| formula | space group | system | theory | result |
|---|---|---|---|---|
| alpha-PbO2-type GeO<sub>2</sub> | - | Ge-site Se, sublattice concentration 1/8 | r²SCAN | energy of substitution 5.2 eV |
| CdZn2O3 | Cc | (010) surface, 5.0 Å film | HSE06 | nearest-neighbor distance averaged over all atoms 1.930 Å; separation of the film's two opposite outermost atomic planes 3.273 Å; minimum nearest-neighbour distance 1.859 Å |
| Zr3Pd5 | P4/mmm | (110) surface, 12.2 Å film | r²SCAN | theoretical band gap 0.0 eV |
| SrPtAl<sub>2</sub>Si | No. 42 | - | rSCAN | theoretical band gap 0.0 eV |